methylated amorphous SiO2 with 2.8 Si-CH3/nm² and 1.4 OH/nm² (model of SiOCH), reaction O-H* + Ru(EtCp)(NC4H4) → O-Ru(EtCp)* + pyrrole (Ru(EtCp)(NC4H4) = (ethylcyclopentadienyl)(pyrrolyl)ruthenium) at a full inhibitor layer of bis(dimethylamino)dimethylsilane (bound by SiMe2(NMe2)2 + H* → SiC4H12N* + C2H7N; 0.7 per nm²), 1.45 nm² cell, gas at 10 Pa; transition-state theory on HSE06-D3(BJ)//r2SCAN+rVV10 (remark: not checked against measurements; one patch of a glass that a learned potential made; the slab may have a lower form; with estimated vibrations); activation energy from the local Arrhenius slope for gaseous product desorption at 250 °C 0.63 eV; common logarithm of k_des in s⁻¹ for the volatile product at 250 °C 11.4